SrO-terminated tetragonal SrTiO₃(001), hydroxylated with 3.3 μ2-OH (Sr–OH–Sr) and 3.3 lattice OH nm⁻², etch step *Ti + *OH + HF(g) + HF(g) → *Ti-F + HF(g) + H2O(g) (HF turning OH into H2O, with a second HF as the proton's relay, with its F going to Ti), cell area 1.21 nm² by r2SCAN+rVV10 (remark: the surface is metastable, as it has a lower form) → new Ti–F bond length in the product 2.12 Å